| Compound | Symmetry | Case | Functional | Remark | Result |
|---|---|---|---|---|---|
| polar Pca2₁ Hf0.5Zr0.5O2 containing Mg on 3.12% of cation sites together with compensating O-site vacancies on 1.56% of O sites | - | (001) thin film, in-plane biaxial strain -1%, one Zr16Hf15MgO63 quasirandom supercell, homogeneous ferroelectric switching along the polar/spacer layer-exchange path | r²SCAN+rVV10 | - | volume per cation site (at the transition state) 33.05 Å³; calculated band gap (at the transition state) 4.39 eV |
| the reaction MoOCl* → MoCl* + O* on Mo/N-terminated β-Mo2N(001) | - | - | RPBE//rev-vdW-DF2 | this method puts whole depositions too far uphill | reaction energy (each species adsorbed separately) 1.16 eV |
| H-terminated Si(110) (apart from the reaction site) | - | band of the antisymmetric Si-H stretch of SiH3 bonded to Si (one mode per cell) at the reacting site after the step Si2H6(g) → Si2H5* + H* (at two bonded surface atoms (bare Si and bare Si)), 1.3 nm² surface cell | r²SCAN+rVV10 | the product may have lower forms | mean length of the stretching bonds 1.483 Å; Cartesian force constant between the bond's two atoms (along the bond) 16.8 eV/Å² |
| silicon nitride wet-etch step in which aqueous H3O⁺ breaks the Si-N bond of the model cluster Si(NH2)2F-NHSiH3 by acid hydrolysis | - | 3 additional explicit H₂O, etchant at 1 mol L⁻¹, associative reaction path | ωB97M-V/C-PCM//B3LYP-D4 | this method missed its lab check | Gibbs energy of the reactant complex relative to the separated reactants (25 °C) -9.7 kJ/mol; Gibbs energy of the first transition state relative to the separated reactants (Si-O forms, 25 °C) 5.2 kJ/mol; Gibbs energy of the first intermediate relative to the separated reactants (adduct, 25 °C) -9.3 kJ/mol; Gibbs energy of the second transition state relative to the separated reactants (H transfer, 25 °C) -5.9 kJ/mol; Gibbs energy of the second intermediate relative to the separated reactants (adduct, 25 °C) -10.7 kJ/mol; Gibbs energy of the third intermediate relative to the separated reactants (adduct, 25 °C) -65.1 kJ/mol |
| added carbon atom in amorphous Ti42Si8N50 | - | in one cell, at the highest saddle of the easiest endless path, with nearby atoms N 1.33, Ti 2.09, Ti 2.15, Ti 2.22 Å away, without zero-point energy | RPBE on rescaled r²SCAN geometries | not checked against measurements; for H in metallic glasses such barriers are mostly above the measured ones; a learned potential made the glass | activation energy of permeation (per atom, from diamond) 2.92 eV |
| layer of atomic F on the Al-terminated θ-CuAl2(001) surface | - | fluorine coverage 5.5 nm⁻² | rev-vdW-DF2 | this method missed its lab check on pure metals | mean adsorption energy per F atom (F taken from gaseous HF minus ½ H2, negative if exothermic) -1.79 eV |
| pseudomorphic W film on Mg(0001) | - | 2-ML overlayer | r²SCAN+rVV10 | - | work function 4.00 eV; shortest distance from the first layer to substrate Mg 3.04 Å; magnitude of the top layer's Hirshfeld spin moment per atom 0.00 μB; top layer's d-band centre relative to the Fermi level 0.19 eV |
| Ta2N | P-31m | Ag migration by the interstitial mechanism | PBEsol on r²SCAN geometries | not checked against measurements | migration barrier (within the (001) plane) 1.26 eV; migration barrier (in all three dimensions) 3.04 eV; solution energy at the highest saddle (against bulk Ag) 8.99 eV |
| In3AlAs4 | P-43m | P interstitial defect (P_i), chemically ordered alloy | DD-RSH-CAM | - | distance from the P atom to its nearest neighbour, As (charge +3) 2.48 Å; distance from the P atom to its nearest neighbour, As (charge +1) 2.33 Å; distance from the P atom to its nearest neighbour, As (charge 0) 2.28 Å; distance from the P atom to its nearest neighbour, Al (charge -1) 2.26 Å |
| gaseous phosphorus trifluoride (PF3) | - | F atom (bonded to P; one of 3 alike), free molecule | r²SCAN ΔSCF on r²SCAN+rVV10 geometries | - | core-level F 1s binding energy (from the vacuum level, calibrated to one measured line) 694.11 eV; core-level F 1s binding-energy shift (relative to F bonded to H in gaseous HF) -0.20 eV; initial-state part of the F 1s shift (relative to F bonded to H in gaseous HF) 1.33 eV; final-state (screening) part of the F 1s shift (relative to F bonded to H in gaseous HF) -1.53 eV |
| Cl substituting for one Co atom at a depth of 4.1 Å in Al/Co-terminated CoAl(110) | - | - | BEEF-vdW on rescaled rev-vdW-DF2 geometries | the same calculation in rev-vdW-DF2 missed its lab check on pure metals | substitution energy (Cl taken from gaseous HCl minus ½ H2, Co returned to ferromagnetic solid Co) 5.19 eV |
| amorphous InZnO_x (In/Zn = 1/1) | - | O atom (bonded to 3 In and 1 Zn at 1.98 to 2.17 Å), quenched sample no. 3, free of defects | r²SCAN with semicore states | such values missed their lab check; a learned potential made the glass | quadrupole coupling C_Q of ¹⁷O 1.95 MHz |